Calculated properties

r²SCAN+D3(BJ) gives a sheet of HfZr3Se8 [R-3m] (3 layers) an electron effective mass of 0.37 m_e.
rev-vdW-DF2 predicts that 1T-hafnium ditelluride has a density of states within about 0.4 eV of the Fermi level of 0.283 states/eV per atom.